formula	space group	case	functional	net spin moment [μB/atom]
Fe2 Ni3 Pd2	C2/m, no. 12	-0.8% biaxial strain in the (001) plane	SOGGA	1.17